First-principles data

Formula	Space group	Case	Theory	Remark	Result
Sn3AuBa	I4mm	-	r2SCAN+rVV10	-	density of states within about 0.2 eV of the Fermi level 0.231 states/eV per atom
NbW	Fd-3m	in the TaNb lattice	rev-vdW-DF2	-	density of states within about 0.2 eV of the Fermi level 0.782 states/eV per atom; mean Fermi velocity 6.269 10⁵ m/s
V5Si	Cmmm	-	DFT (LDA)	-	density of states within about 0.2 eV of the Fermi level 1.001 states/eV per atom
Hf4CO3	P4/mmm	in the Hf4CN3 lattice	LAK	-	density of states within about 0.2 eV of the Fermi level 0.393 states/eV per atom
CuNb2S5O	P1	+4.5% uniaxial strain along [010]	PBEsol+U	-	density of states within about 0.2 eV of the Fermi level 0.324 states/eV per atom
CuAuY2	P4/mmm	-	r2SCAN+D3(BJ)-ATM	-	density of states within about 0.2 eV of the Fermi level 0.546 states/eV per atom; mean Fermi velocity 5.777 10⁵ m/s; Drude plasma energy (mean over directions) 5.042 eV; Drude plasma energy (in the basal plane) 4.847 eV; Drude plasma energy (along c) 5.411 eV; resistivity times mean free path, ρλ (mean over directions) 12.55 10⁻¹⁶ Ω m²
TiYLa2	Pmmm	in the La2YSc lattice	rev-vdW-DF2	-	density of states within about 0.2 eV of the Fermi level 1.543 states/eV per atom
EuPtSn2Si	I4mm	-	DFT (PBEsol)	doubtful	density of states within about 0.2 eV of the Fermi level 0.638 states/eV per atom
InAgSr	Imm2	-	SCAN	-	density of states within about 0.2 eV of the Fermi level 0.531 states/eV per atom
double perovskite AgKCs2F6	-	-	rev-vdW-DF2	doubtful: a missing or small moment may come from starting with too little spin, or none	density of states within about 0.2 eV of the Fermi level 1.037 states/eV per atom
Mo5RuPtAl	Pmm2	-	hybrid DFT (HSE06)	-	density of states within about 0.2 eV of the Fermi level 0.495 states/eV per atom
PdCu2Cr	P4/mmm	in the CrPt2Pd lattice	DFT (r2SCAN)	-	density of states within about 0.2 eV of the Fermi level 0.476 states/eV per atom; mean Fermi velocity 4.742 10⁵ m/s; spin polarisation near the Fermi level 55.12 %; largest spin moment on one atom 3.793 μB